Simulation summary

* Cs-Ba-Zn-Sn compound Cs2Ba4Zn5Sn29 in R3: HSE06 calculated Eg 0.5 eV
* iron cobalt silicide Fe3CoSi4 in P31, (10-11) surface: r2SCAN surface energy γ 2.1 J m⁻²
* chromium technetium boride Cr3TcB8 in Pm, spin-orbit: if heavy: phonons alone in r2SCAN, at 300 K ρph(300 K) from r2SCAN with any SOC correction 14.35 uOhm cm, r2SCAN electron mean free path at room temperature, including any spin-orbit correction 9.0 nm
* Nd4Cd15S21 in Cm: Meep, on r2SCAN with the gap of HSE06 193 nm extinction ratio as a wire-grid polarizer 36.5 dB, wire-grid transmittance T at λ = 193 nm 25 %
* Zr-Cu-Cd compound Zr6CuCd2 in P-62m: PBEsol volume 21 A^3/atom
* rubidium mercury aluminum selenide RbHgAlSe3 in P21/c, (210) surface: r2SCAN surface energy γ 0.1 J m⁻²
* Er-Ga compound ErGa6 in P4/nbm: linear response in r2SCAN EPC constant λ 0.53
* ordered Sn0.25Ge0.75O2 in Immm: r2SCAN DOS effective mass of electrons mde 0.25 mₑ, hole density-of-states effective mass 1.43 mₑ, smallest splitting between the lowest and next conduction bands near the conduction band minimum 3.05 eV, effective electron mass mn* in the direction of lowest mass 0.22 mₑ, heaviest principal electron mass 0.28 mₑ, absolute CBM offset between spin channels 0.00 eV
* Ba2Hg(BO3)2 in Aea2: r2SCAN0 heat of formation -2.5 eV per atom
* CdGeIn2N4 in I-42m, temperature: 300, grain: 20: Boltzmann equation in r2SCAN+rVV10 κl,avg (300 K, phonon BTE, r2SCAN) 37.65 W m⁻¹ K⁻¹, lowest principal lattice thermal conductivity at room temperature from the phonon Boltzmann equation with r2SCAN force constants 34.60 W m⁻¹ K⁻¹, max/min LTC anisotropy at room temperature (DFT-r2SCAN + BTE) 1.13, average relative linewidth ⟨Γ/ω⟩ at room temperature from the r2SCAN phonon Boltzmann equation 0.50 %, relative coherence contribution to the lattice thermal conductivity at room temperature (BTE, r2SCAN) 0.00 %, direction-averaged lattice thermal conductivity κL for 20 nm grains at room temperature from dispersion-corrected r2SCAN 5.74 W m⁻¹ K⁻¹
* Na3Li3Lu4O9 in P21/m: HSE06 heat of formation -2.7 eV per atom
* Ba2OP2Sr2 in I4/mmm: Boltzmann equation in r2SCAN+rVV10 relative coherence contribution to the lattice thermal conductivity at room temperature (BTE, r2SCAN) 9.45 %, max/min LTC anisotropy at room temperature (DFT-r2SCAN + BTE) 1.13, lowest principal lattice thermal conductivity at room temperature from the phonon Boltzmann equation with r2SCAN force constants 1.84 W m⁻¹ K⁻¹, average relative linewidth ⟨Γ/ω⟩ at room temperature from the r2SCAN phonon Boltzmann equation 5.50 %, r²SCAN+rVV10 κl,avg at room temperature 2 W m⁻¹ K⁻¹